Computed values

* adsorbed HCO on Ru(0001) bearing 1.3 preadsorbed 2,3-dimethylbutadiene (dmbd) molecules per nm², 1.59 nm² cell, dmbd: 2,3-dimethylbutadiene: optB88-vdW//rev-vdW-DF2 (remark: the same calculation in rev-vdW-DF2 missed its lab check on clean surfaces; an adsorbed state may be short-lived) ΔEf (vs. CH₄(g), H₂O(g), H₂(g)) 1.12 eV
* interstitially incorporated H close to where an amorphous HfO₂ film meets a single layer of WSe₂, 5.6 Å into the amorphous HfO2 from interface 2, bonded to 1 O at charge +1, bonded to 3 Hf at charge -1, Fermi level at the VBM of monolayer WSe2, against H2 molecules: HISS (remark: one site in one model; not checked against measurements) formation energy for a defect charge of +1 -1.00 eV, formation energy for a defect charge of 0 2.65 eV, formation energy for a defect charge of -1 2.52 eV
* CH₃CHCH₂N(CH₃)CH₃ surface species on NiSi(010) with Ni and Si in the outermost layer (axis lengths b < a < c): RPBE//rev-vdW-DF2 (remark: the same calculation in rev-vdW-DF2 missed its lab check) ΔEf (vs. CH₄(g), NH₃(g), H₂(g)) 4.78 eV
* Al_Ga near the a-Al₂O₃/a-InGa₃Zn₂O₈ interface, 1.1 Å into the amorphous InGa3Zn2O8 from interface 1, at a site bonded to 4 O, Fermi level at the VBM of amorphous InGa3Zn2O8, against fcc Al and α-Ga: HISS (remark: one site in one model; includes a wider rearrangement of the stack; not converged with the cell's size; a hybrid's energy for a metal is a doubtful reference; not checked against measurements) formation energy for a defect charge of 0 -2.95 eV